DFT results

AuInTe₂ (P3m1) was studied in PBEsol, where its lattice constant a equals 4.543 Å and its lattice constant c equals 7.350 Å.